Task: estimate the SCAN result for NaRbKAs in F-43m, No. 216.
Answer: calculated smallest direct gap 0.531 eV